crystal & space group & system & functional & remark & result \\
\hline
BaZrGeO$_5$ & C2/c & - & HSE06 & - & computed VBM–CBM gap 5.34 eV \\
CdHgGe$_2$P$_3$As & P1 & - & HSE06 & - & onset of the high-absorption region (α ≥ 10/μm) 2.088 eV; power reflection coefficient at 589 nm 40.05 %; refractive index at 589 nm 4.389; imaginary refractive index (589 nm) 0.495; refractive index at 193 nm 1.746; imaginary refractive index (193 nm) 2.541 \\
CaCu$_4$In & F$\bar{4}$3m & pressure: 6 GPa & HSE06 & - & electronic density of states near the Fermi level (within about 0.2 eV) 0.322 states/eV per atom \\
Au$_4$B & R$\bar{3}$m & -2.4% (0001) biaxial strain & GGA-PBEsol & - & electronic density of states near the Fermi level (within about 0.2 eV) 0.376 states/eV per atom; total energy per atom referenced to zero strain 9.879 meV atom⁻¹; average in-plane stress (tensile positive) -4.205 GPa \\
ReIr$_3$ & P6$_3$/mmc & - & LDA & doubtful & electronic density of states near the Fermi level (within about 0.2 eV) 0.784 states/eV per atom \\
Pd$_6$CdSb & P4/mmm & - & PET-OMAD-S (machine-learned potential) & - & ΔH$_f$ -0.38 eV atom⁻¹ \\
CdMg$_5$Te$_6$ & P3m1 & - & HSE06 & - & cell parameter a 4.582 Å; unit-cell edge length c 22.41 Å; density 4.073 g/cm^3; average nearest-neighbor distance 2.799 Å \\
Be$_2$Hf & P6/mmm & +2.25% strain applied along the [11$\bar{2}$0] axis & PET-MAD-S 1.6 (machine-learned potential) & - & volume per atom 13.3 Å^3/atom \\
Mg2CdI6 & C2/m & - & LDA & - & electron band mass 0.51 m_0 \\
ZrNi2Si2 & I4/mmm & +6.75% shear strain between [100] and [001] & HSE06 & - & computed VBM–CBM gap 0.00 eV \\
Hf6PtSn & P-3 & +3% biaxial strain in the (0001) plane & r²SCAN & - & electronic density of states near the Fermi level (within about 0.4 eV) 0.794 states/eV per atom; total energy per atom referenced to zero strain 24.21 meV atom⁻¹; average in-plane stress (tensile positive) 6.016 GPa \\
Cs$_2$InCl$_5$ & P4/mmm & +1% strain applied along the [100] axis & r²SCAN & - & electron band mass 0.66 m_0 \\
C$_4$H$_7$I$_2$NO$_2$ & Cc & - & GGA-PBEsol & - & density 2.420 g/cm^3; average nearest-neighbor distance 1.337 Å; cell parameter a 14.68 Å; length of lattice vector b 6.074 Å; unit-cell edge length c 12.48 Å; β (conventional cell) 118.9 degrees \\
Zn$_4$STe$_3$ & P3m1 & - & GGA-PBEsol & - & harmonic average of the effective mass of holes over crystal directions 0.217 m_0 \\
Ca2LaNbO6 & P21/c & - & GGA-PBEsol & doubtful & harmonic average of the effective mass of holes over crystal directions 3.269 m_0 \\
Sc$_2$Te$_3$ & Fddd & +0.5% (100) biaxial strain & HSE06 & - & computed VBM–CBM gap 0.71 eV \\